Calculated properties

At the PET-OMat-S (machine-learned potential) level, a two-dimensional structure of In6Ga2Se3S5 shows an alloy formation energy referenced to the corresponding In3GaSe4 and In3GaS4 sheets of -1.920 meV/atom.
At the PET-OMat-S (machine-learned potential) level, a two-dimensional structure of In3GaSeS3 shows an alloy formation energy referenced to the corresponding In3GaSe4 and In3GaS4 sheets of 0.434 meV/atom.